Q: What does ωB97M-V/SMD//B3LYP-D4 give for aqueous ring-opening hydrolysis of Si(NH₂)₂NH(SiH₂NH)₂ (a cluster representing silicon nitride) via H₃PO₄-assisted Si–N cleavage at Si(NH₂)₂-NH (3 further explicit waters, etchant at 1 mol/L, associative path) (remark: this method missed its lab check)?
A: The ΔE(IM3, adduct) relative to separated reactants is -115.3 kJ/mol, the electronic energy of TS4 (H transfer) relative to the separated reactants is -91.4 kJ/mol, the electronic energy of INT4 (adduct) relative to the separated reactants is -114.9 kJ/mol, the ΔE_el(TS5, Si–N cleavage) vs. separated reactants is -98.2 kJ/mol and the electronic energy of the product complex relative to the isolated reactants is -177.7 kJ/mol.

Q: What does r2SCAN+rVV10//rev-vdW-DF2 give for the reaction Ti(CH3NCH2)* → Ti* + CH3NCH2* on Si-terminated C54-TiSi2(111) (remark: this method puts whole depositions too far uphill)?
A: The ΔE_r (each adsorbed species calculated separately) is -0.03 eV.

Q: What does PBE0-D3(BJ)//ωB97X-D3(BJ) give for the gas-phase reaction e + AlBr → Al⁺ + Br + 2e (remark: not checked against measurements)?
A: The thermodynamic threshold energy at 0 K is 10.53 eV.

Q: What does LAK + Boltzmann transport with a constant mean free path give for NiPdAs [P6̄2m] (r2SCAN structure) (remark: not checked against measurements)?
A: The three-axis average of the transverse orbital MR at a field-mean free path product of 100 T nm is 1.9 %, the three-axis average of the transverse orbital MR at a field-mean free path product of 1000 T nm is 45 %, the ordinary (orbital) longitudinal magnetoresistance averaged over three axes at a field–mean-free-path product of 100 T nm is 0.88 % and the ordinary (orbital) longitudinal magnetoresistance averaged over three axes at a field–mean-free-path product of 1000 T nm is 17 %.

Task: estimate the PBE0-D3(BJ) on r2SCAN+rVV10 geometries result for the reaction Si-Si + NH3 → Si-NH2 + H-Si of one molecule with one Si-Si bond in hydrogenated amorphous SiC with 42 atomic percent hydrogen (simulated as Si₄₀C₄₄H₆₀) (at one 2.39 Å bond picked for a low transition state, with the attacked Si bonded to 2 C and 2 Si, and the leaving Si to 1 H, 2 C and 1 Si at angles of 98°, 116° and 116° to the bond) (remark: the same calculation in r2SCAN+rVV10 missed its lab check on reaction energies; the glass is a bond-switching model).
Answer: energy change on reaction, starting from the free gas and the gas-free glass (negative when favoured) 0.02 eV

Task: estimate the scalar-relativistic Hartree-Fock result for a single gas-phase pair of neutral Ar and As atoms (lowest electronic state found, relative to the separate atoms) (remark: not checked against measurements).
Answer: interaction energy at a separation of 1.8 Å 6.761 eV, interaction energy at a separation of 2 Å 4.354 eV, interaction energy at a separation of 2.2 Å 3.241 eV, interaction energy at a separation of 2.4 Å 1.933 eV, interaction energy at a separation of 2.6 Å 1.135 eV and interaction energy at a separation of 2.8 Å 0.660 eV

Task: estimate the DD-r2SCAN result for Zn on Mg's site in MgO [Fm-3m] (in its lowest form at each charge) (remark: the supercell may bias an open shell's anisotropy; not checked against measurements).
Answer: (dE_f/dε_∥)_min over orientations, (001) biaxial strain, tension positive, q = +1, E_F = E_VBM -34 meV/%, maximum dE_f/dε over defect orientations for biaxial tensile strain in the (001) plane, q = +1, E_F at the VBM 25 meV/%, lowest slope of formation energy vs. tensile strain among defect orientations, uniaxial stress along [110], charge +1, Fermi level at the valence band maximum -16 meV/% and maximum strain derivative of the defect formation energy over orientations, uniaxial tension along [110], charge state +1, Fermi level at the VBM 12 meV/%

Q: What does HSE06-D3//r2SCAN+rVV10 give for H₂S adsorbed on the hydroxylated bixbyite Y₂O₃ (111) surface (3.1 bridging OH nm⁻²) (coverage 0.52 per nm², intact) (remark: not checked against measurements; at best metastable, as a reacted form is lower in r2SCAN+rVV10)?
A: The adsorbate binding energy E_b (more negative = stronger binding) is -0.73 eV.

Task: estimate the ωB97M-V//ωB97X-D3(BJ) result for the gas-phase dissociative electron attachment e⁻ + Mo(NtBu)(NMe2) → Mo(NMe2)⁻ + NtBu (remark: not checked against measurements).
Answer: thermodynamic threshold energy at 0 K 3.94 eV

Q: What does r²SCAN give for an Al–vacancy defect pair (Al_Si–V_O) in Si₂N₂O [Cmc2₁] (charge -1) (remark: such values missed their lab check; the frozen core may make Si's shifts 10 to 20% too large)?
A: The Si 2p XPS binding energy shift from the pristine host (initial-state approximation, one atom 2.0 Å away from the defect center) is -1.16 eV, the Si 2p XPS binding energy shift from the pristine host (initial-state approximation, one atom 3.1 Å away from the defect center) is -0.89 eV, the initial-state Si 2p BE shift vs. pristine bulk (one atom at 3.3 Å from the defect center, lower-valued of 2 distinct environments there) is -0.91 eV, the initial-state Si 2p core-level shift (CLS, binding-energy scale) from pristine bulk for one atom in the shell 3.3 Å from the defect center, higher in value of the shell's 2 site classes is -0.83 eV, the Si 2p XPS binding energy shift from the pristine host (initial-state approximation, one atom 3.4 Å away from the defect center) is -0.83 eV and the Si 2p XPS binding energy shift from the pristine host (initial-state approximation, one atom 3.5 Å away from the defect center) is -0.83 eV.

Task: estimate the PW6B95-D3(BJ)//ωB97X-D3(BJ) result for the gas-phase reaction MoH2Cp2 + Si(OH)(OSiH3)3 → MoHCp2(OH) + SiH(OSiH3)3 (second reactant: a molecular model of a lone silanol; surface modeled: silica) (remark: not checked against measurements).
Answer: activation enthalpy at 298 K relative to the separated reactants on the singlet surface 166.6 kJ/mol

Q: What does PBEsol on r2SCAN geometries give for Rh on Nb's site in amorphous NbN (mean over sites) (remark: not checked against measurements; a learned potential made the glass; sites were chosen for an easy hop of the host's atom)?
A: The binding energy to a neighboring Nb vacancy (positive = attractive) is -0.08 eV.